Computed values

CoNiO2 (space group R-3m), Sb substituting for Ni, 1 in 7
functional: DFT (PBE)
density of states within about 0.4 eV of the Fermi level: 0.624 states/eV per atom
spin polarisation near the Fermi level: -68.89 %
net spin moment of the cell: 8.002 μB
largest spin moment on one atom: 2.314 μB

rhombohedral Co3PdSi4 (space group R3, #146), neutral Co-on-Pd antisite, simulation box of 32 atoms
functional: r2SCAN meta-GGA
density of states within about 0.4 eV of the Fermi level: 0.321 states/eV per atom

orthorhombic TiRuIr2O8 (space group Cmm2, #35), neutral Ti-on-Ir antisite (site 2 of 2), simulation box of 24 atoms
functional: DFT (PBE)
density of states within about 0.4 eV of the Fermi level: 0.487 states/eV per atom

cubic YIn3N4 (space group Pm-3m, #221), neutral Y vacancy, simulation box of 32 atoms
functional: DFT-LDA
density of states within about 0.4 eV of the Fermi level: 0.560 states/eV per atom